Simulation summary

compound	space group	case	theory	B_0 [GPa]
Ba2TiPbO6	P4/mmm	-	DFT-PBEsol	143
Y2TiIr3	P4/mmm	-	PET-MAD-S 1.6 (machine-learned potential)	153
tetragonal Al4GaN2As3	I-4m2, #119	keeping the InAl4N2As3 lattice	PET-MAD-S 1.6 (machine-learned potential)	78
tetragonal Ni2Mo2W	I4mm, #107	-	PET-OMat-S (machine-learned potential)	236
tetragonal GaMnHf	I4mm, #107	-	DFT-PBEsol	161
hexagonal Al2CaAs2	P6_3/mmc, #194	keeping the CaTl2As2 lattice	PET-OMat-S (machine-learned potential)	19
hexagonal InAg4Pt	P-6m2, #187	-	MACE-MPA-0 (machine-learned potential)	91
orthorhombic PtNb8	Fmmm, #69	-	DFT-r2SCAN	193
orthorhombic GaLaCaGe	Amm2, #38	keeping the CaLaGaSi lattice	DFT-PBEsol	61
cubic SnRhTiLi	F-43m, #216	-	MACE-MPA-0 (machine-learned potential)	148
tetragonal RuNiLaGe2	P4/nmm, #129	-	PET-OMat-S (machine-learned potential)	115
orthorhombic ZrLi2Rb2Te4	C222, #21	-	DFT-r2SCAN	14
monoclinic AlSCl	P2_1/m, #11	-	DFT (LDA)	20
rhombohedral IrKS2	R-3m, #166	-	MACE-MPA-0 (machine-learned potential)	66
tetragonal AuSrO2	P4/mmm, #123	-	SevenNet-l3i5 (machine-learned potential)	102
TaMoW6	Cmmm	-	DFT-PBEsol	305
orthorhombic C3H5Br5NNb	Pna2_1, #33	-	rVV10	12
FeIr3	Pm-3m	on the lattice of UIr3	DFT (LDA)	124
trigonal TaTiScO6	P-31c, #163	-	SevenNet-0 (machine-learned potential)	162
rhombohedral Pd3Sb2Sn3	R-3m, #166	-	PET-OMAD-S (machine-learned potential)	83
Sr2LuInTe4	P2/m	on the lattice of Sr2LaInTe4	DFT-r2SCAN	27
orthorhombic Al3In2P4Sb	Imm2, #44	-	DFT-r2SCAN	73
tetragonal CdPd2Y3	P4/mmm, #123	-	SevenNet-0 (machine-learned potential)	72
orthorhombic PdK2F3Cl	Amm2, #38	-	SevenNet-0 (machine-learned potential)	19